Calculated properties

rocksalt BaO, interstitial Li atom (Liᵢ) by r2SCAN with HSE06 band edges => (0/+) charge transition level above the VBM 3.32 eV, (0/+) charge transition level below the CBM 0.00 eV